DFT results

compound, symmetry, method, volume [Å³ per atom]
ZrTiN2, Fd-3m, r2SCAN, 11